Calculated properties

crystal	space group	observed	method	remark	result
BaTm2O4 (barium thulium oxide)	Cmcm	-	HSE06	4f levels left out	calculated energy gap 4.42 eV
CoAl5	I4/mcm	-	GGA-PBEsol	-	volumetric mass density 3.52 g/cm^3; energy above the convex hull of competing phases 41 meV/atom; DOS(EF) 0.30 per eV per atom
cassiterite (SnO2)	-	bulk modulus 203 GPa (rutile)	r2SCAN+U	-	B0 207 GPa
MnFe3Al4 intermetallic	P4/mmm	-	r2SCAN, from the Fermi surface	-	mean intraband plasma frequency 2.97 eV
Ag2BeSiSe4 (101)	I-4	-	r2SCAN+rVV10	-	surface energy per unit area 0.51 J/m^2
Sr4NiZn3 intermetallic	Pmm2	-	r2SCAN+rVV10	-	cell volume per atom 29.3 Å3/atom
LuMn2Ga2C (lutetium manganese gallium carbide)	P4/mmm	-	r²SCAN	-	elongation of the equilibrium crystal habit 1; particle flatness (Wulff model) 1.2; formation energy of a 5 nm nanoparticle -0.179 eV/atom; sphericity of the Wulff shape 0.95
Ag2SiSe3	Cmc21	-	HSE06	-	calculated energy gap 1.49 eV
FeCo2 intermetallic	P4/mmm	-	OFR2	-	cell volume per atom 11.0 Å3/atom
BiSb3Te6	Pmc21	-	r2SCAN+rVV10	-	E_f -0.13 eV/atom
Cs2NaGaP2 (cesium sodium gallium phosphide)	Ibam	-	r2SCAN+rVV10	-	cell volume per atom 28.6 Å3/atom
Au7CdAl2 intermetallic	I4/mmm	-	r²SCAN	-	B0 122 GPa